In4PAs3 (Pm)
functional: DFT (r2SCAN)
VRH shear modulus G: 29.86 GPa
VRH Young's modulus: 76.82 GPa
Hill-averaged Poisson ratio: 0.286
calculated Vickers hardness (empirical relation): 4.509 GPa
polycrystalline longitudinal elastic wave velocity v$_l$: 4.321 km/s

CuHf2As3 (P-4m2)
functional: hybrid DFT (HSE06)
frequency of the lowest Γ-point optical mode (negative values denote imaginary frequencies): 60.42 cm^-1